DFT-PBEsol predicts that the band of the symmetric Si-H stretch of SiH3 bonded to Ge (one mode per cell) at the reacting site after the step SiH3Cl(g) → SiH3* + Cl* (at the two atoms of one dimer (bare Ge and bare Ge)) on otherwise H-passivated Si(001)-(2×1) surface (2.4 nm² per periodic cell) (remark: not checked against measurements; the product may have lower forms) has an infrared intensity (per cell, field normal to the surface) of 14 km/mol. rev-vdW-DF2 gives the band of the antisymmetric deformation of CH3 bonded to N (the lower in wavenumber of 2 such; one mode per cell) at the reacting site after the step O-Hf(C5H5)(NMe2)2* → O-HfH(C5H5)(NMe2)* + MeN=CH2 (earlier: HfCp(NMe2)3 binds at O-H and loses NMe2 as HNMe2) on α-cristobalite SiO2(101) with 4.9 single silanols per nm² (1.6 nm² cell) (remark: not checked against measurements; the product may have lower forms) an infrared intensity (per cell, field normal to the surface) of 0.3 km/mol.